Simulation summary

## double perovskite Ba2ScNbO6 (Fm-3m), (100) surface, ending in ScNbO4 over Ba2O2 and, on the other side, ending in Ba2O2 over ScNbO4
r2SCAN meta-GGA results
mean E_surf: 1.18 J m-2
height of occupied surface states above the valence-band maximum (VBM): 0.88 eV
tensile surface stress averaged over both faces and all in-plane directions: 1.8 N/m

## (-311) Gd5Y11O24 surface (P1, triclinic), outermost layer 3 O, subsurface 3 O, 3 O, 3 O and Gd2Y4 and, on the other side, outermost layer 3 O, subsurface 3 O, 3 O, 3 O and Gd3Y3
r2SCAN meta-GGA results
mean E_surf: 1.04 J m-2
height of occupied surface states above the valence-band maximum (VBM): 0.45 eV
unoccupied surface-state position below the conduction band edge: 0.40 eV
tensile surface stress averaged over both faces and all in-plane directions: 0.8 N/m

## (152) CdZn4Te4Se surface (Imm2, orthorhombic), outermost layer CdSe, subsurface Zn4Te4 and, on the other side, outermost layer Zn4Te4, subsurface CdSe
r²SCAN+rVV10 results
mean E_surf: 0.45 J m-2
tensile surface stress averaged over both faces and all in-plane directions: 0.3 N/m

## (100) Mg4Pt3Au surface (P4/mmm, tetragonal), outermost layer Pt (out of Pt3Au), subsurface 4 Mg and, on the other side, outermost layer Pt2Au (out of Pt3Au), subsurface 4 Mg
r2SCAN meta-GGA results
mean E_surf: 1.63 J m-2
tensile surface stress averaged over both faces and all in-plane directions: 1.2 N/m

## (001) Ti5In2Sn surface (I4/mmm, tetragonal), outermost layer 2 In, subsurface 2 Ti and, on the other side, outermost layer 2 Ti, subsurface TiSn
r2SCAN meta-GGA results
mean E_surf: 1.80 J m-2
tensile surface stress averaged over both faces and all in-plane directions: 1.3 N/m

## (100) anti-Th3P4-type Pr4Bi3 surface, outermost layer Bi, subsurface 2 Pr and, on the other side, outermost layer 2 Pr, subsurface 2 Bi
r²SCAN+rVV10 results
mean E_surf: 0.97 J m-2
tensile surface stress averaged over both faces and all in-plane directions: 0.3 N/m

## (211) La5Ru3Al2 surface (I213, cubic), outermost layer 2 La, subsurface La and, on the other side, outermost layer La, subsurface La and LaAl
r2SCAN meta-GGA results
mean E_surf: 0.98 J m-2
tensile surface stress averaged over both faces and all in-plane directions: 0.9 N/m

## (10-11) Al7C3N3 surface (P63mc, hexagonal), outermost layer C, subsurface Al and AlC and, on the other side, outermost layer Al, subsurface N
r2SCAN meta-GGA results
mean E_surf: 1.87 J m-2
tensile surface stress averaged over both faces and all in-plane directions: -0.1 N/m

## (100) ZnIn4Ga surface (I422, tetragonal), outermost layer ZnGa, subsurface 2 In and, on the other side, outermost layer 2 In, subsurface 2 In
r2SCAN meta-GGA results
mean E_surf: 0.49 J m-2
tensile surface stress averaged over both faces and all in-plane directions: 1.4 N/m

## (100) MgRu2Ga2 surface (P4/mbm, tetragonal), outermost layer Mg, subsurface Ga and, on the other side, outermost layer Ga, subsurface Ru
r2SCAN meta-GGA results
mean E_surf: 1.60 J m-2
tensile surface stress averaged over both faces and all in-plane directions: 2.1 N/m

## (010) YZr3N4 surface (Cmmm, orthorhombic), outermost layer YZrN2, subsurface Zr2N2 and, on the other side, outermost layer Zr2N2, subsurface YZrN2
r2SCAN meta-GGA results
mean E_surf: 1.47 J m-2
tensile surface stress averaged over both faces and all in-plane directions: 2.9 N/m

## TmCo3B2 (P6/mmm), (10-10) surface, ending in B over 2 Co and, on the other side, ending in TmCo over B
r2SCAN meta-GGA results
mean E_surf: 2.65 J m-2
tensile surface stress averaged over both faces and all in-plane directions: 0.4 N/m

## (0001) Ti9O2N4 surface (P-3c1, trigonal), outermost layer N, subsurface 3 Ti and N and, on the other side, outermost layer O, subsurface 3 Ti
r2SCAN meta-GGA results
mean E_surf: 2.64 J m-2
tensile surface stress averaged over both faces and all in-plane directions: 0.4 N/m

## CaCu5-type YFe5 (P6/mmm), (10-11) surface, ending in half a plane of Fe over Fe and Fe and, on the other side, ending in half a plane of Fe over YFe2
r2SCAN meta-GGA results
mean E_surf: 2.03 J m-2
tensile surface stress averaged over both faces and all in-plane directions: 1.3 N/m

## (100) CsCl-type YbAg surface, outermost layer Yb, subsurface Ag and, on the other side, outermost layer Ag, subsurface Yb
r2SCAN meta-GGA results
mean E_surf: 1.00 J m-2
tensile surface stress averaged over both faces and all in-plane directions: 0.5 N/m

## (001) Pd5Te surface (C2/m, monoclinic), outermost layer Te, subsurface Pd and, on the other side, outermost layer Pd, subsurface Pd and Pd
r2SCAN meta-GGA results
mean E_surf: 1.23 J m-2
tensile surface stress averaged over both faces and all in-plane directions: 2.0 N/m

## (111) L21 Ni2HfAl surface, outermost layer Hf, subsurface Ni and, on the other side, outermost layer Ni, subsurface Al
r2SCAN meta-GGA results
mean E_surf: 2.28 J m-2
tensile surface stress averaged over both faces and all in-plane directions: 4.2 N/m

## Ca2AlSbO6 (P21/c), (001) surface, ending in 2 O over AlSb and, on the other side, ending in Ca2O2 over 2 O
r2SCAN meta-GGA results
mean E_surf: 1.50 J m-2
height of occupied surface states above the valence-band maximum (VBM): 0.52 eV
unoccupied surface-state position below the conduction band edge: 1.65 eV
tensile surface stress averaged over both faces and all in-plane directions: 2.3 N/m

## Cu2CdGeTe2Se2 (C2), (11-1) surface, ending in CuSe over CuTe and, on the other side, ending in Ge over CdTeSe
r²SCAN+rVV10 results
mean E_surf: 0.57 J m-2
tensile surface stress averaged over both faces and all in-plane directions: 0.6 N/m

## CuAl5S8 (F-43m), (100) surface, ending in half a plane of Cu over 2 S
r2SCAN meta-GGA results
mean E_surf: 0.44 J m-2
tensile surface stress averaged over both faces and all in-plane directions: 1.1 N/m

## (010) Sr5Cd2Sb5F surface (Cmcm, orthorhombic), outermost layer Sr, subsurface 2 Cd, 2 Sb, F, Sb, 2 Sr, 2 Sr, Sb, F, 2 Sb, 2 Cd, Sr and Sr and, on the other side, outermost layer a half layer of Sr, subsurface 2 Sb
r²SCAN+rVV10 results
mean E_surf: 0.71 J m-2
tensile surface stress averaged over both faces and all in-plane directions: 0.1 N/m

## (10-10) AgAsSeO6 surface (P312, trigonal), outermost layer AgO2, subsurface As and, on the other side, outermost layer Se, subsurface 2 O
r2SCAN meta-GGA results
mean E_surf: 0.77 J m-2
tensile surface stress averaged over both faces and all in-plane directions: 0.8 N/m

## GdAuSn (P63mc), (0001) surface, ending in half a plane of Gd over Au and, on the other side, ending in half a plane of Gd over Sn
r2SCAN meta-GGA results
mean E_surf: 1.23 J m-2
tensile surface stress averaged over both faces and all in-plane directions: -0.1 N/m

## (100) cadmium formate dihydrate surface (P21/c, monoclinic), outermost layer H, subsurface O and H and, on the other side, outermost layer HO2, subsurface C
r²SCAN+rVV10 results
mean E_surf: 0.33 J m-2
height of occupied surface states above the valence-band maximum (VBM): 0.34 eV
unoccupied surface-state position below the conduction band edge: 0.23 eV
tensile surface stress averaged over both faces and all in-plane directions: 0.1 N/m

## (10-11) palladium monotelluride surface (R3m, rhombohedral), outermost layer 2 Te, subsurface 2 Pd and, on the other side, outermost layer Te, subsurface Pd
r2SCAN meta-GGA results
mean E_surf: 0.61 J m-2
tensile surface stress averaged over both faces and all in-plane directions: 0.3 N/m

## (001) Y2ScIrGa3Ge2 surface (Amm2, orthorhombic), outermost layer 2 Ga, subsurface Ir and, on the other side, outermost layer Ga, subsurface 2 Y
r2SCAN meta-GGA results
mean E_surf: 1.20 J m-2
tensile surface stress averaged over both faces and all in-plane directions: 0.7 N/m

## YAu2Ga (P63/mmc), (10-10) surface, ending in YAu2 over YAu2 and, on the other side, ending in 2 Ga over YAu2
r2SCAN meta-GGA results
mean E_surf: 1.19 J m-2
tensile surface stress averaged over both faces and all in-plane directions: 1.3 N/m

## (110) Zn2SiO5 surface (Imm2, orthorhombic), outermost layer O, subsurface ZnO and, on the other side, outermost layer ZnO, subsurface O
r2SCAN meta-GGA results
mean E_surf: 1.10 J m-2
tensile surface stress averaged over both faces and all in-plane directions: -0.3 N/m

## (100) Sr2IrIn8 surface (P4/mmm, tetragonal), outermost layer Sr2IrIn3, subsurface 5 In and, on the other side, outermost layer 5 In, subsurface Sr2IrIn3
r2SCAN meta-GGA results
mean E_surf: 0.72 J m-2
tensile surface stress averaged over both faces and all in-plane directions: 1.1 N/m

## (10-11) Ca4NiO6 surface (R-3c, rhombohedral), outermost layer Ca, subsurface O and, on the other side, outermost layer O, subsurface 2 Ca
r²SCAN+U results
mean E_surf: 1.38 J m-2
height of occupied surface states above the valence-band maximum (VBM): 0.59 eV
unoccupied surface-state position below the conduction band edge: 0.29 eV
tensile surface stress averaged over both faces and all in-plane directions: 0.8 N/m

## (110) TaMo2B2 surface (P4/mbm, tetragonal), outermost layer Mo, subsurface 2 Ta and, on the other side, outermost layer B, subsurface Mo2B2
r2SCAN meta-GGA results
mean E_surf: 3.09 J m-2
tensile surface stress averaged over both faces and all in-plane directions: 4.5 N/m

## (10-11) AlSiCN surface (P3m1, trigonal), outermost layer Al, subsurface N and, on the other side, outermost layer Si, subsurface C
r2SCAN meta-GGA results
mean E_surf: 3.25 J m-2
tensile surface stress averaged over both faces and all in-plane directions: -1.0 N/m